When ClF3 on bare alpha-Al2O3(0001) (undissociated, 0.73 molecules/nm²) is calculated with RPBE-D3//r2SCAN+rVV10 (remark: not checked against measurements; at best metastable, as a reacted form is lower in r2SCAN+rVV10), the adsorption energy (negative if bound) is -0.94 eV.
We ran rev-vdW-DF2//r2SCAN+rVV10 on Ta(NtBu)(NEt2)3 adsorbed on a free sheet of graphene (undissociated, 0.68 molecules/nm²) (remark: not checked against measurements) and found that its adsorption energy (negative if bound) is -0.94 eV.
When atomic F adsorbed on TiN(111), with a full layer of NH in the places of the next N (coverage 1.08 per nm²) is calculated with vdW-DF2 (remark: not checked against measurements; an idealized termination; a bond of the surface opens), the adsorption energy (negative if bound) is -4.91 eV and the adsorption energy (against half a free F2 molecule) is -3.99 eV.
We ran ωB97M-V//r2SCAN+rVV10 on NH3 on OCH3-functionalized α-cristobalite SiO2(101) (4.9 OCH3 per nm²) (undissociated, 0.61 molecules/nm²) (remark: not checked against measurements; distant slab atoms move, so it may depend on the cell's size; at best metastable, as a reacted form is lower in r2SCAN+rVV10) and found that its adsorption energy (negative if bound) is -0.28 eV.
We ran rev-vdW-DF2//r2SCAN+rVV10 on Zr(NMe2)4 adsorbed on hydroxylated monoclinic HfO2(-111), with 2.3 terminal OH, 2.3 bridging OH and 2.3 H2O per nm² (undissociated, 0.76 molecules/nm²) (remark: not checked against measurements; at best metastable, as a reacted form is lower in r2SCAN+rVV10) and found that its adsorption energy (negative if bound) is -1.16 eV.
We ran r2SCAN+rVV10//rev-vdW-DF2 on H2* on Rh(111) at an acac precoverage of 1.3 nm⁻² (1.57 nm² cell, acac: acetylacetonate) (remark: the same calculation in rev-vdW-DF2 missed its lab check on clean surfaces; it may split as it lands; the slab's lower magnetic state isn't used) and found that its adsorption energy (negative if bound) is -0.64 eV.
When SiF2I2(ads) on NiSi(111) with Ni/Si termination is calculated with rev-vdW-DF2 (remark: this method missed its lab check), the adsorption energy (negative if bound) is -0.57 eV and the formation energy (against HF(g), SiH4(g), HI(g) and H2(g)) is -4.33 eV.
We ran rev-vdW-DF2//r2SCAN+rVV10 on SiH2 adsorbate on a clean TiO2(101) substrate (anatase phase) (undissociated, 0.86 molecules/nm²) (remark: not checked against measurements; the gap nearly closes, so it's sensitive to the cell and method) and found that its adsorption energy (negative if bound) is -3.78 eV.
When SiH4 adsorbed on Co(0001) is calculated with r2SCAN+rVV10//rev-vdW-DF2 (remark: the same calculation in rev-vdW-DF2 missed its lab check; some starts fell apart, so it may be short-lived), the adsorption energy (negative if bound) is -2.02 eV.
We ran optB88-vdW//rev-vdW-DF2 on atomic Cl adsorbed on Co/Si-terminated CoSi(100) precovered with 8.5 Cl per nm² (surface cell area 1.17 nm²) (remark: the same calculation in rev-vdW-DF2 missed its lab check on clean surfaces; the surface itself rearranges; the layer rearranges into a higher form than its reference, and a lower one may exist) and found that its adsorption energy (negative if bound) is -2.02 eV and its change in adsorption energy from the clean surface (positive if weaker) is 1.39 eV.
We ran ωB97M-V//r2SCAN+rVV10 on 2,2,6,6-tetramethyl-3,5-heptanedione (enol) adsorbed on 4H-SiC(0001), with one OH on each top Si atom (undissociated, 0.56 molecules/nm²) (remark: not checked against measurements; an idealized termination) and found that its adsorption energy (negative if bound) is -0.83 eV.
When octafluorocyclobutane adsorbed on bare MgO(100) (coverage 0.71 per nm², intact) is calculated with RPBE-D3//r2SCAN+rVV10 (remark: not checked against measurements), the adsorption energy (negative if bound) is -0.27 eV.
We ran CCSD(T)-corrected RPA+rSE//r2SCAN+rVV10 on H2O on mixed Cl/NH-terminated β-Si3N4(0001), 6.0 Cl and 6.0 NH per nm² (undissociated, 0.67 molecules/nm²) (remark: not checked against measurements; at best metastable, as a reacted form is lower in r2SCAN+rVV10) and found that its adsorption energy (negative if bound) is -0.14 eV.
When Cl adatom on the Ru(0001) surface with an initial Si areal density of 15.7 nm⁻² (surface cell area 1.02 nm²) is calculated with r2SCAN+rVV10//rev-vdW-DF2 (remark: the same calculation in rev-vdW-DF2 missed its lab check on clean surfaces; the layer is metastable), the adsorption energy (negative if bound) is -3.25 eV and the change in adsorption energy from the clean surface (positive if weaker) is 0.95 eV.
When AlMe2Cl adsorbed on amorphous Ta2O5 with 4.7 OH per nm² (undissociated, 0.79 molecules/nm²) is calculated with r2SCAN+rVV10 (remark: not checked against measurements; one small patch, and a learned potential made the glass; counts from the monomer, though the vapour can be largely dimers; the surface is metastable, as it has a lower form), the adsorption energy (negative if bound) is -2.14 eV.
We ran ωB97M-V//r2SCAN+rVV10 on pyridine adsorbed on hydroxylated wurtzite ZnO(10-10), with 3.0 terminal OH, 3.0 bridging OH and 3.0 H2O per nm² (coverage 0.75 per nm², intact) (remark: not checked against measurements) and found that its adsorption energy (negative if bound) is -0.61 eV.
When ClF3 adsorbed on H-terminated Si(100)-(2×1) with one H per dimer atom (undissociated, 0.85 molecules/nm²) is calculated with RPBE-D3//r2SCAN+rVV10 (remark: not checked against measurements; at best metastable, as a reacted form is lower in r2SCAN+rVV10), the adsorption energy (negative if bound) is -0.37 eV.
We ran RPBE-D3//r2SCAN+rVV10 on atomic O adsorbed on bare rutile GeO2(110) (coverage 0.93 per nm²) (remark: not checked against measurements; depends on the slab's thickness) and found that its adsorption energy (negative if bound) is -1.73 eV and its adsorption energy (against half a free O2 molecule) is 1.17 eV.
We ran r2SCAN+rVV10 on SiCl4 adsorbed on the clean, buckled-dimer Ge(100)-p(2×2) surface (undissociated, 0.78 molecules/nm²) (remark: this method missed its lab check; at best metastable, as a reacted form is lower in r2SCAN+rVV10) and found that its adsorption energy (negative if bound) is -0.44 eV.
We ran ωB97M-V//r2SCAN+rVV10 on N2H4 on clean Cu2O(111) (undissociated, 0.81 molecules/nm²) and found that its adsorption energy (negative if bound) is -1.89 eV.
When Si0.5Ge0.5(100)-(2×1) with H-capped dimers (one H per dimer atom) and adsorbed WCl5 (undissociated, 0.82 molecules/nm²) is calculated with rev-vdW-DF2//r2SCAN+rVV10 (remark: not checked against measurements; one random arrangement of the alloy), the adsorption energy (negative if bound) is -0.84 eV.
When BH3 bound to hydroxylated monoclinic ZrO2(-111), areal density of bridging OH 4.5/nm² (undissociated, 0.75 molecules/nm²) is calculated with RPBE-D3//r2SCAN+rVV10 (remark: not checked against measurements; counts from the monomer, though the vapour can be largely dimers; a bond of the surface opens), the adsorption energy (negative if bound) is -1.87 eV.
When N2H4 adsorbed on Ir(111) is calculated with RPBE//rev-vdW-DF2 (remark: the same calculation in rev-vdW-DF2 missed its lab check), the adsorption energy (negative if bound) is -0.74 eV and the formation energy (against NH3(g) and H2(g)) is 1.27 eV.
We ran rev-vdW-DF2 on Ti(CH3CH(CH3)O)4 adsorbed on Si-terminated C54-TiSi2(111) precovered with 8.8 Si per nm² (1.82 nm² cell) (remark: this method missed its lab check on clean surfaces; the search may have missed a lower arrangement of the layer) and found that its adsorption energy (negative if bound) is -1.76 eV.